According to r2SCAN+rVV10, BiGaO3 (11-20) (No. 161) (8.3 Å film) has a CBM depth below vacuum of 4.0 eV.

At the DFT (PBEsol) level, CdHgSTe (R3m) (remark: doubtful) shows a G_Hill of 13.02 GPa, a Hill-averaged Young's modulus of 35.82 GPa, a c11 of 68.01 GPa, a c12 of 38.58 GPa, a c13 of 35.22 GPa and a c33 of 80.34 GPa.

According to GFN1-xTB (tight binding), InGaN2 (Pmn21) has an average volume per atom of 15 Å³ per atom.

At the PET-OMat-S (machine-learned potential) level, Te5Se3 (No. 139) shows an average volume per atom of 29 Å³ per atom.

According to PBE+D3(BJ), Ga6PAs5 (010) (No. 8) (12.1 Å film) has a CBM depth below vacuum of 3.9 eV.

According to PET-OMat-S (machine-learned potential), K2PbP3 (No. 166) has a Debye temperature from elastic constants of 248.0 K.

At the DFT (PBEsol) level, a two-dimensional (2D) nanosheet of Bi6TeS5Se3 (remark: doubtful: the cell and its end members may not have kept one structure) shows a mixing energy relative to isostructural Bi2Te2Se and Bi2S2Se sheets of -6.276 meV per atom.

According to PBE+D3(BJ), a two-dimensional (2D) nanosheet of ordered InSe0.75S0.25 (No. 8) (1 layer) has a calculated min. direct gap of 1.802 eV.

At the AM05 level, InAlGaAs3 (No. 20) shows a ΔEf of -0.3 eV/atom.

According to DFT (PBE), MgZnSiO4 (No. 74) has a calculated electronic band gap of 3.0 eV.

According to DFT (PBEsol), GeTiO4 (100) (No. 65) (9.6 Å film) has a surface energy γ of 0.8 J m⁻².

At the DFT-LDA level, AlCu (P4/mmm) shows an average DOS within approximately ±0.2 eV of the Fermi level of 0.354 states/eV per atom.